compound, symmetry, system, functional, result
HgBaTe₂, No. 166, -, revPBE, heat of formation -0.93 eV atom⁻¹
TiHfZrSr₃O₉, No. 38, biaxially strained by +1.5% in the (100) plane, PET-OMAD-S (machine-learned potential), volume 13.5 Å³ per atom